DFT results

| Compound | Space group | Case | Functional | Remark | Result |
|---|---|---|---|---|---|
| Cu$_{3}$PSe$_{2}$S$_{2}$ | No. 31 | - | hybrid DFT (HSE06) | - | high-frequency dielectric constant 7.97; refractive index 2.82; optical birefringence 0.134; electronic zero-frequency reflectivity R(0) 0.227; electronic dipole polarizability 25.0 Å³ per formula unit |
| Li4SnS4 | Pnma | - | hybrid DFT (HSE06) | - | high-frequency dielectric constant 4.09; refractive index 2.02; optical birefringence 0.133; electronic zero-frequency reflectivity R(0) 0.115; electronic dipole polarizability 21.6 Å³ per formula unit |
| cadmium oxide | No. 160 | holes | r2SCAN + spin-orbit coupling | The undoped crystal's own electrons and holes change the coefficient by 10 μV/K or more up to 10¹⁹ per cm³ at 300 K, up to 10²⁰ at 600 K and up to 10²⁰ at 900 K, and the second set's often at heavier doping and lower temperature too. Those values, of which some even have their sign reversed, hang on the gap, and on giving electrons and holes the same relaxation time. r2SCAN usually makes a gap too narrow. HSE06 gives these bands a gap of 1.05 eV | S at carrier concentration 1e+18 cm⁻³ and T = 900 K -96 uV/K; S at carrier concentration 1e+19 cm⁻³ and T = 900 K -81 uV/K; S at carrier concentration 1e+20 cm⁻³ and T = 900 K 156 uV/K; S at carrier concentration 1e+21 cm⁻³ and T = 900 K 209 uV/K |
| Ba$_{2}$CoSbO$_{6}$ | No. 139 | at T = 600 K | r2SCAN+U | - | lattice thermal conductivity along the a axis 2.3 W m-1 K-1; κ$_{L}$,b 2.3 W m-1 K-1; κ$_{L}$ along c 3.4 W m-1 K-1 |